Calculated properties

## β-Si3N4(0001) with 6.0 NH2 and 6.0 NH per nm² after 4.0 NH2 per nm² were exchanged for F, one impact of a neutral 50 eV Ar atom, incident along the normal, aimed at a point 0.1 Å from the highest Si atom, on a line that passes 0.54 Å from H 0.8 Å above the top and 0.95 Å from N at the top, slab at 0 K, depths below the host's highest atom, negative above it
r2SCAN molecular dynamics results
remark: one trajectory, not a mean
E_kin of the slab at 29.5 fs: 16.43 eV
E_kin of the slab at 31.7 fs: 16.42 eV
E_kin of the slab at 57.2 fs: 15.02 eV
E_kin of the slab at 74.9 fs: 15.46 eV
E_kin of the slab at 92.5 fs: 14.74 eV
E_kin of the slab at 126 fs: 12.76 eV

## aminated monoclinic HfO2(001), with 3.8 bridging NH2 and 3.8 bridging OH per nm², after adding 3.8 HF per nm², one impact of a neutral 25 eV Ar atom, incident along the normal, on a line that passes 0.12 Å from F 0.3 Å above the top and 1.94 Å from Hf 0.8 Å below the top, slab at 0 K, depths below the host's highest atom, negative above it
r2SCAN molecular dynamics results
remark: the total energy wasn't well conserved; one trajectory, not a mean
E_kin of the slab at 70 fs: 8.01 eV
E_kin of the slab at 110.5 fs: 9.12 eV
E_kin of the slab at 160 fs: 8.10 eV
E_kin of the slab at 184 fs: 10.68 eV
E_kin of the slab at 206.5 fs: 10.22 eV
E_kin of the slab at 251.5 fs: 8.19 eV